Calculated properties

Formula, Symmetry, Case, Method, Remark, Result
amorphous Si3N4 with surface densities of 4.3 NH2 and 4.3 NH per nm², -, "butanethiol adsorbed, 1.16 nm² cell, gas at 10 Pa", transition-state theory on ωB97M-V//r2SCAN+rVV10, not checked against measurements; one patch of a glass that a learned potential made; the slab has a lower form, "log10 of the equilibrium fractional coverage by the intact molecule at 250 °C, ignoring reactions -6.5"
Si2H6 adsorbed on Rh(111) precovered with 6.0 Cl per nm², -, 1.01 nm² cell, r2SCAN+rVV10//rev-vdW-DF2, the same calculation in rev-vdW-DF2 missed its lab check on clean surfaces; it may split as it lands; the slab's lower magnetic state isn't used, energy of adsorption (negative = exothermic) -0.37 eV
a free-standing (110) film of 8 cation layers cut from polar orthorhombic (Pca21) ZrO2, -, "polar axis c, with 4 H2O taken up on each face per 37 Å² cell", r2SCAN+rVV10, not checked against measurements, "interlayer spacing between cation layers 1 and 2 (numbered from the surface, averaged over both faces) 1.621 Å; interlayer spacing between cation layers 2 and 3 (numbered from the surface, averaged over both faces) 2.030 Å; interlayer spacing between cation layers 3 and 4 (numbered from the surface, averaged over both faces) 1.624 Å; interlayer spacing between cation layers 4 and 5 (numbered from the surface, averaged over both faces) 2.038 Å"
bare W(110), -, "(cyclopentadienyl)trimethoxohafnium adsorbed on a full inhibitor layer of acetylacetone (enol) (bound by Hacac → C5H7O2* + ½ H2; 2.7 per nm²), 1.48 nm² cell", r2SCAN+rVV10, not checked against measurements, "adsorption energy for molecular (undissociated) adsorption, negative if favourable -0.66 eV"
BN, F-43m, "Cu on B's site, charge -2, no free-carrier scattering, 1e20 defects/cm³", HSE06 (partly with r2SCAN force constants) + T-matrix and Boltzmann transport, "the same calculation in r2SCAN missed its lab check on dopants that give free carriers; from a small supercell, whose images affect the defect strongly", κ_lat at room temperature with the defects modeled as pure mass disorder 391 W m⁻¹ K⁻¹
Ta_Ti defect at a head-to-tail 90° (101) domain wall in tetragonal PbTiO3, -, "charge +1, defect at (0.5, 0.5, 0.5) of the non-polar parent's cell, one defect per 89 Å² of wall", r2SCAN+rVV10, not checked against measurements; a lower bound, "domain-wall propagation barrier in the absence of the defect, at equal wall area 0.043 eV"
interstitial O in amorphous Ga2O3, -, "at a site where it rests at charge 0 as a peroxide ion, with O bonded to Ga at 2.07 Å, Ga at 2.08 Å, and O bonded to Ga at 1.92 Å, Ga at 1.96 Å", DFT-HSE06, "a learned potential made the glass; not checked against measurements, and a related check on crystals missed; one site in one model", trap level Et − Ev (0/2-) 1.96 eV
bond scission of adsorbed CH2C(CH)OH that gives CHC(CH)OH* and H* on nickel (111), -, -, RPBE//rev-vdW-DF2, not checked against measurements, ΔE of reaction with adsorbates at infinite separation -0.11 eV